Calculated properties

## ordered W0.6Mo0.4Si2 in I4/mmm
r2SCAN meta-GGA results
formation energy: -0.38 eV/atom

## Zr3NbCu2 in P4/mmm, (101) surface, 9.3 Å thin film
rMS-RPBEl results
remark: doubtful: it includes the strain energy of another functional's geometry
surface energy: 1.90 J/m2

## NaCuHgGeS4 in C2
r2SCAN meta-GGA results
volume: 22.3 Å³/atom

## YZnSn2, (100)-oriented slab, approximately 9 Å thick, with In on the outermost Sn sites
DFT (PBEsol) results
density of states within about 0.2 eV of the Fermi level: 0.549 states/eV per atom

## NpRh2Ge2 in I4/mmm, (100) surface, 6.1 Å thin film
DFT (PBEsol) results
mean distance to the nearest neighbour: 2.529 Å
distance between the film's outermost nuclei: 4.276 Å
shortest distance between two atoms: 2.369 Å

## Mg5ZnO6 in R32, point defect N_O (site 1 of 3), 1/24 substitution
DFT-LDA results
remark: doubtful: it includes the strain energy of another functional's geometry
substitution energy: 5.88 eV

## ordered Si0.75Ge0.25C in Amm2
r2SCAN meta-GGA results
theoretical band gap: 2.33 eV

## LiCaCoH6 in F-43m, (110) surface, 9.4 Å film
TASK results
electron affinity: 2.17 eV

## TaIr in Pmma, (001) surface, 14.4 Å thin film
HSE06 hybrid DFT results
work function: 4.51 eV

## Ti2RhC in R-3m, (11-20) surface, 8.9 Å thin film
r2SCAN meta-GGA results
density of states within about 0.2 eV of the Fermi level: 0.641 states/eV per atom

## In3PAsSb in Pm, S substituting for As (site 1 of 2), 1 in 4
HSE06 hybrid DFT results
remark: doubtful: it includes the strain energy of another functional's geometry
substitution energy: 0.30 eV

## HfTiSnS6 in Cm
r2SCANh results
remark: doubtful: the k-points may have missed a band edge, or a crossing of bands
theoretical band gap: 1.54 eV